Simulation summary

CoTiP2O8 (space group P-1, #2)
functional: r²SCAN+U shifted to the HSE06 gap
onset of direct absorption at 1 per μm: 3.55 eV
calculated onset above band gap: 0.04 eV
onset of direct absorption at 10 per μm: 3.87 eV
direct absorption at 589 nm: 0.00 per μm
efficiency of an ideal solar cell 0.5 μm thick by direct absorption: 1.1 %

NiBiTlCl6 (space group P312, #149)
functional: r²SCAN+U+rVV10 shifted to the HSE06 gap
onset of direct absorption at 1 per μm: 3.74 eV
calculated onset above band gap: 0.12 eV
onset of direct absorption at 10 per μm: 4.80 eV
direct absorption at 589 nm: 0.00 per μm
efficiency of an ideal solar cell 0.5 μm thick by direct absorption: 0.4 %

CrSbO4 (space group Cmmm, #65)
functional: r²SCAN+U shifted to the HSE06 gap
onset of direct absorption at 1 per μm: 4.44 eV
calculated onset above band gap: 1.46 eV
onset of direct absorption at 10 per μm: 4.89 eV
direct absorption at 589 nm: 0.00 per μm
efficiency of an ideal solar cell 0.5 μm thick by direct absorption: 0.1 %

NiTlFrF6 (space group Imma, #74)
functional: r²SCAN+U shifted to the HSE06 gap
onset of direct absorption at 1 per μm: 3.60 eV
calculated onset above band gap: 0.51 eV
onset of direct absorption at 10 per μm: 5.45 eV
direct absorption at 589 nm: 0.00 per μm
efficiency of an ideal solar cell 0.5 μm thick by direct absorption: 1.2 %

MnCs4F6 (space group R-3c, #167)
functional: r²SCAN+U shifted to the HSE06 gap
onset of direct absorption at 1 per μm: 5.41 eV
calculated onset above band gap: 0.87 eV
onset of direct absorption at 10 per μm: 8.74 eV
direct absorption at 589 nm: 0.00 per μm
efficiency of an ideal solar cell 0.5 μm thick by direct absorption: 0.0 %

claudetite (As2O3)
functional: r²SCAN+rVV10 shifted to the HSE06 gap
onset of direct absorption at 1 per μm: 5.28 eV
calculated onset above band gap: 0.26 eV
onset of direct absorption at 10 per μm: 5.41 eV
direct absorption at 589 nm: 0.00 per μm
efficiency of an ideal solar cell 0.5 μm thick by direct absorption: 0.0 %

Re2TlRbO8 (space group P-3m1, #164)
functional: r²SCAN+rVV10 shifted to the HSE06 gap
onset of direct absorption at 1 per μm: 4.85 eV
calculated onset above band gap: 0.09 eV
onset of direct absorption at 10 per μm: 4.86 eV
direct absorption at 589 nm: 0.00 per μm
efficiency of an ideal solar cell 0.5 μm thick by direct absorption: 0.0 %

C6H6Br2Cl2CuN4 (space group P21/c)
functional: r²SCAN+rVV10 shifted to the HSE06 gap
onset of direct absorption at 1 per μm: 3.20 eV
calculated onset above band gap: 0.21 eV
onset of direct absorption at 10 per μm: 4.89 eV
direct absorption at 589 nm: 0.00 per μm
efficiency of an ideal solar cell 0.5 μm thick by direct absorption: 1.9 %

AgSc(SeO3)2 (space group Pnma)
functional: r²SCAN shifted to the HSE06 gap
onset of direct absorption at 1 per μm: 5.47 eV
calculated onset above band gap: 0.27 eV
onset of direct absorption at 10 per μm: 5.65 eV
direct absorption at 589 nm: 0.00 per μm
efficiency of an ideal solar cell 0.5 μm thick by direct absorption: 0.0 %

NbNiLaBaO6 (space group P1, #1)
functional: r²SCAN+U shifted to the HSE06 gap
onset of direct absorption at 1 per μm: 4.79 eV
calculated onset above band gap: 0.11 eV
onset of direct absorption at 10 per μm: 4.94 eV
direct absorption at 589 nm: 0.00 per μm
efficiency of an ideal solar cell 0.5 μm thick by direct absorption: 0.0 %

Hf2N2Se (space group Immm)
functional: r²SCAN shifted to the HSE06 gap
onset of direct absorption at 1 per μm: 2.98 eV
calculated onset above band gap: 0.04 eV
onset of direct absorption at 10 per μm: 4.00 eV
direct absorption at 589 nm: 0.00 per μm
efficiency of an ideal solar cell 0.5 μm thick by direct absorption: 4.7 %

C2H8CdN4O8Re2S2 (space group P-1, #2)
functional: r²SCAN+rVV10 shifted to the HSE06 gap
onset of direct absorption at 1 per μm: 4.21 eV
calculated onset above band gap: 0.18 eV
onset of direct absorption at 10 per μm: 5.01 eV
direct absorption at 589 nm: 0.00 per μm
efficiency of an ideal solar cell 0.5 μm thick by direct absorption: 0.0 %

NiH3IO6·6H2O (space group Pc, #7)
functional: r²SCAN+rVV10 shifted to the HSE06 gap
onset of direct absorption at 1 per μm: 5.72 eV
calculated onset above band gap: 1.41 eV
onset of direct absorption at 10 per μm: 6.62 eV
direct absorption at 589 nm: 0.00 per μm
efficiency of an ideal solar cell 0.5 μm thick by direct absorption: 0.0 %

SnBa2OF6 (space group Cc, #9)
functional: r²SCAN shifted to the HSE06 gap
onset of direct absorption at 1 per μm: 6.56 eV
calculated onset above band gap: 0.43 eV
onset of direct absorption at 10 per μm: 7.96 eV
direct absorption at 589 nm: 0.00 per μm
efficiency of an ideal solar cell 0.5 μm thick by direct absorption: 0.0 %

C13H11CdNO7 (space group P-1, #2)
functional: r²SCAN+rVV10 shifted to the HSE06 gap
onset of direct absorption at 1 per μm: 3.95 eV
calculated onset above band gap: 0.03 eV
onset of direct absorption at 10 per μm: 4.04 eV
direct absorption at 589 nm: 0.00 per μm
efficiency of an ideal solar cell 0.5 μm thick by direct absorption: 0.0 %

FeAgCaF6 (space group P42nm, #102)
functional: r²SCAN+U shifted to the HSE06 gap
onset of direct absorption at 1 per μm: 3.46 eV
calculated onset above band gap: 0.00 eV
onset of direct absorption at 10 per μm: 3.50 eV
direct absorption at 589 nm: 0.00 per μm
efficiency of an ideal solar cell 0.5 μm thick by direct absorption: 1.4 %

BaBi2CoO2(PO4)2 (space group P21/c)
functional: r²SCAN+U shifted to the HSE06 gap
onset of direct absorption at 1 per μm: 4.34 eV
calculated onset above band gap: 0.22 eV
onset of direct absorption at 10 per μm: 5.32 eV
direct absorption at 589 nm: 0.00 per μm
efficiency of an ideal solar cell 0.5 μm thick by direct absorption: 0.0 %

MgGaAlSe4 (space group I-4)
functional: r²SCAN+rVV10 shifted to the HSE06 gap
onset of direct absorption at 1 per μm: 3.44 eV
calculated onset above band gap: 0.07 eV
onset of direct absorption at 10 per μm: 3.92 eV
direct absorption at 589 nm: 0.00 per μm
efficiency of an ideal solar cell 0.5 μm thick by direct absorption: 1.6 %

V3OF11 (space group Pc, #7)
functional: r²SCAN+U+rVV10 shifted to the HSE06 gap
onset of direct absorption at 1 per μm: 4.66 eV
calculated onset above band gap: 0.99 eV
onset of direct absorption at 10 per μm: 5.44 eV
direct absorption at 589 nm: 0.00 per μm
efficiency of an ideal solar cell 0.5 μm thick by direct absorption: 0.1 %

LaAmCl6 (space group P-6)
functional: r²SCAN+rVV10 shifted to the HSE06 gap
onset of direct absorption at 1 per μm: 2.92 eV
calculated onset above band gap: 0.09 eV
onset of direct absorption at 10 per μm: 2.96 eV
direct absorption at 589 nm: 0.00 per μm
efficiency of an ideal solar cell 0.5 μm thick by direct absorption: 3.9 %

KVO8I2 (space group P21/c, #14)
functional: r²SCAN shifted to the HSE06 gap
onset of direct absorption at 1 per μm: 4.30 eV
calculated onset above band gap: 0.10 eV
onset of direct absorption at 10 per μm: 4.78 eV
direct absorption at 589 nm: 0.00 per μm
efficiency of an ideal solar cell 0.5 μm thick by direct absorption: 0.0 %

SrUO2N (space group I4/mcm)
functional: r²SCAN shifted to the HSE06 gap
onset of direct absorption at 1 per μm: 3.71 eV
calculated onset above band gap: 0.41 eV
onset of direct absorption at 10 per μm: 5.27 eV
direct absorption at 589 nm: 0.00 per μm
efficiency of an ideal solar cell 0.5 μm thick by direct absorption: 0.6 %

AgCu4As3O12 (space group C2/c, #15)
functional: r²SCAN shifted to the HSE06 gap
onset of direct absorption at 1 per μm: 3.41 eV
calculated onset above band gap: 0.06 eV
onset of direct absorption at 10 per μm: 3.55 eV
direct absorption at 589 nm: 0.00 per μm
efficiency of an ideal solar cell 0.5 μm thick by direct absorption: 1.7 %

Cu2SrK2Cl6 (space group C2/m, #12)
functional: r²SCAN+rVV10 shifted to the HSE06 gap
onset of direct absorption at 1 per μm: 4.38 eV
calculated onset above band gap: 0.32 eV
onset of direct absorption at 10 per μm: 4.99 eV
direct absorption at 589 nm: 0.00 per μm
efficiency of an ideal solar cell 0.5 μm thick by direct absorption: 0.0 %